Computed values

[DFT (r2SCAN)] C3Ta2Ti [No. 139], Nb-for-Ti substitution (Nb(Ti)), 1 in 5: density of states within about 0.4 eV of the Fermi level = 0.290 states/eV per atom
[DFT (PBEsol)] Al2InP3 [No. 25], neutral vacant P site (Va(P)) (site 4 of 4), 24-atom cell, from the pure elements (remark: doubtful: it includes the strain energy of another functional's geometry): formation energy = 4.2 eV
[hybrid DFT (HSE06)] Bi2Sb2SeTe5 [P2/m], sheet, 2 layers: calculated smallest direct gap = 0.721 eV
[vdW-DF-C09] C2GeSi2Sn [No. 8], (010) slab, 6.9 Å film: ionization potential = 4.8 eV
[DFT (PBE)] C2CoY [No. 38], (010) slab, 4.5 Å film: mean distance to the nearest neighbour = 1.761 Å, distance between the film's outermost nuclei = 3.241 Å, shortest distance between two atoms = 1.359 Å
[TPSS] AsGa6Sb5 [No. 8], Si-for-Ga substitution (Si(Ga)) (site 6 of 6), 1 in 18 (remark: doubtful: it includes the strain energy of another functional's geometry): substitution energy = 1.1 eV
[DFT (r2SCAN)] Mg6SeSTe4 [Cm]: hole mass (harmonic mean over directions) = 0.359 m_e, energy of mixing from Mg3SeTe2 and Mg3STe2 in the C2/m structure = 0.957 meV/atom
[DFT (PBEsol)] Cd8SSe3Te4 [No. 156]: density = 5.676 g/cm³, mean distance to the nearest neighbour = 2.649 Å, lattice constant a = 8.850 Å, lattice constant c = 7.240 Å, mean distance from Se to its 4 nearest neighbours = 2.674 Å, mean distance from S to its 4 nearest neighbours = 2.576 Å